Calculated properties

Formula; Space group; System; Theory; Remark; Result
NaCd4P3; R-3m; CB electrons; r2SCAN with spin–orbit coupling; The undoped crystal's own electrons and holes change the coefficient by 10 μV/K or more up to 10¹⁸ per cm³ at 600 K and up to 10¹⁸ at 900 K, and the second set's often at heavier doping and lower temperature too. Those values hang on the gap, and on giving electrons and holes the same relaxation time. r2SCAN usually makes a gap too narrow. HSE06 gives these bands a gap of 0.65 eV; "Seebeck coefficient at 300 K (doping 1e+18 per cm³) -186 μV/K; Seebeck coefficient at 300 K (doping 1e+19 per cm³) -70 μV/K; Seebeck coefficient at 300 K (doping 1e+20 per cm³) -35 μV/K"
Cu2HgSiTe3Se; Cm; hole transport; r2SCAN with spin–orbit coupling; The undoped crystal's own electrons and holes change the coefficient by 10 μV/K or more up to 10¹⁸ per cm³ at 300 K, up to 10¹⁹ at 600 K and up to 10²⁰ at 900 K, and the second set's often at heavier doping and lower temperature too. Those values, of which some even have their sign reversed, hang on the gap, and on giving electrons and holes the same relaxation time. r2SCAN usually makes a gap too narrow. HSE06 gives these bands a gap of 0.59 eV; "Seebeck coefficient at 300 K (doping 1e+18 per cm³) 82 μV/K; Seebeck coefficient at 300 K (doping 1e+19 per cm³) 185 μV/K; Seebeck coefficient at 300 K (doping 1e+20 per cm³) 90 μV/K; Seebeck coefficient at 300 K (doping 1e+21 per cm³) 43 μV/K"
cristobalite-type GeO2; P41212; CB electrons; r2SCAN with spin–orbit coupling; -; "Seebeck coefficient at 300 K (doping 1e+18 per cm³) -391 μV/K; Seebeck coefficient at 300 K (doping 1e+19 per cm³) -201 μV/K; Seebeck coefficient at 300 K (doping 1e+20 per cm³) -62 μV/K"
Ti2TeSe6; C2/m; electrons; r2SCAN with spin–orbit coupling; The undoped crystal's own electrons and holes change the coefficient by 10 μV/K or more up to 10¹⁹ per cm³ at 300 K, up to 10²⁰ at 600 K and up to 10²¹ at 900 K, and the second set's often at heavier doping and lower temperature too. Those values, of which some even have their sign reversed, hang on the gap, and on giving electrons and holes the same relaxation time. r2SCAN usually makes a gap too narrow. HSE06 gives these bands a gap of 0.38 eV; "Seebeck coefficient at 300 K (doping 1e+18 per cm³) -4 μV/K; Seebeck coefficient at 300 K (doping 1e+19 per cm³) -108 μV/K; Seebeck coefficient at 300 K (doping 1e+20 per cm³) -153 μV/K; Seebeck coefficient at 300 K (doping 1e+21 per cm³) -92 μV/K"